DFT results

According to HSE06 ΔSCF on r2SCAN+rVV10 geometries, a C atom (in C12H31MoN4; bonded to N and 3 C; one of 2 alike) of reacted Mo(NtBu)2(NMe2)2 (turned into C12H31MoN4 (with H from the slab, on O)) on Si(100)-(2×1) slab with one OH at the same end of every dimer in a row and one H at the opposite end (θ = 0.42 nm⁻²) (remark: its lab check passed, but had no case like this; the surface is metastable, as it has a lower form; other products may be lower) has a C 1s core ionization energy (relative to the vacuum level of the surface with no adsorbate, calibrated using one experimental peak) of 290.87 eV.

According to r2SCAN, an O atom (bonded to 1 Ga and 2 Zn at 1.86 to 2.00 Å) in amorphous gallium zinc oxide with an atomic Ga:Zn ratio of 1:2 (quenched sample no. 6, free of defects) (remark: such values missed their lab check; a learned potential made the glass) has a ¹⁷O QCC (C_Q) of 5.01 MHz and an electric field gradient asymmetry parameter of 0.60.

At the r2SCAN level, dissolved Li in Ti [P63/mmc] (remark: this method missed its lab check; this route is in doubt) shows an equilibrium activation enthalpy of interstitial diffusion, with its most stable site as the zero of energy of 1.99 eV.

According to r2SCAN, a silicon-for-aluminum substitution in cubic AlRh [Pm-3m, #221] has a Bader charge on Si of 0.71 e, a local magnetic moment on Si of 0 μ_B, an Ω_rel of -1.1 Å^3, a d_min(Si-Rh) of 2.53 Å and a d_min(Si-Al) of 3.00 Å.

At the r2SCAN level, MgZnO2 (Pmc2₁) with 6.25% Nb substitution for Mg (1.3×10²¹ cm⁻³) (periodically doped ordered alloy, neutral impurities, r2SCAN cell parameters from before doping, excluding SOC) (remark: not checked against measurements) shows a Fermi energy measured from the bottom of the conduction band of 1.078 eV.

According to HSE06 on r2SCAN geometries, an O atom (bonded to 1 In and 2 Ga; 3.08 Å from the defect) at an O vacancy (charge +2; the missing O was bonded to 1 In, 1 Ga and 2 Zn; nearest metals Zn at 2.2 Å, Ga at 2.3 Å, Zn at 2.4 Å, In at 2.6 Å and Zn at 3.4 Å) in amorphous indium gallium zinc oxide with an atomic ratio of In:Ga:Zn = 2:1:3 (remark: such values missed their lab check; a learned potential made the glass) has a ¹⁷O QCC (C_Q) of 5.69 MHz.

At the RPBE at r2SCAN's lattice level, a fluorine-for-nitrogen substitution next to a manganese-for-gallium substitution in hexagonal GaN (charge +1, Cs symmetry, atom: the defect's F, with 3 Ga and 1 Mn as neighbours) shows a highest local vibrational mode (LVM) frequency with only this atom allowed to move of 261 cm-1.

At the r2SCAN level, a V_O–Cl complex near the SiO2/polar GaN interface (a-SiO2/GaN(0001) Ga-face, interface 1, 0.7 Å into the a-SiO2) (remark: one site in one model; includes a wider rearrangement of the stack; not checked against measurements) shows an E_bind of Cl (isolated-atom reference, positive = stable against loss of the atom), same charge -1 with and without the atom of 3.90 eV and an energy released on binding a free Cl atom with the Fermi level at the bottom of the GaN conduction band of 3.61 eV.